Computed values

| compound | case | method | remark | ΔGRC relative to isolated reactants (T = 25 °C) [kJ mol⁻¹] | free energy of the Ge–O bond-forming transition state TS1 relative to the isolated reactants at 25 °C [kJ mol⁻¹] | free energy of intermediate 1 (adduct) at 25 °C with respect to the separated reactants [kJ mol⁻¹] | G_rel of intermediate 2 (adduct, 25 °C, reference: reactants at infinite separation) [kJ mol⁻¹] | G_rel of the 3rd TS (Ge-F bond-breaking step, T = 25 °C, zero at isolated reactants) [kJ mol⁻¹] | Gibbs free energy change from the separated reactants to the product complex at 25 °C [kJ mol⁻¹] |
|---|---|---|---|---|---|---|---|---|---|
| aqueous-phase Ge–F hydrolysis of Ge(OH)₃-F by H2O | microsolvated by 3 additional waters, in pure water, associative channel | r²SCAN-D4/SMD//B3LYP-D4 | this method missed its lab check | 4.9 | 15.1 | -6.5 | 2.3 | 28.6 | 11.8 |